Fe8GaHf3 [No. 8], neutral iron-site vacancy (site 3 of 4), 36-atom cell, μi = μi(pure element) by DFT (PBEsol) => ΔEf 2.62 eV
Hf3GeN2 [P63/mmc] by DFT (PBEsol) => bulk modulus B0 208 GPa
Ba2GaIn3Mg4 [No. 21], silver atom occupying an indium lattice site (5-fold site), site fraction 1/9 by r2SCAN+D3(BJ)-ATM => electronic DOS in a window of about ±0.4 eV centered on the Fermi energy 0.554 states/eV per atom
AlMn [No. 221] by r2SCAN meta-GGA => electronic DOS in a window of about ±0.4 eV centered on the Fermi energy 0.508 states/eV per atom, degree of spin polarisation around EF -39.07 %, largest on-site spin moment 3.377 μB [experimental value: AlMn (τ, P4/mmm): ordered moment 1.94 μB (for Mn)]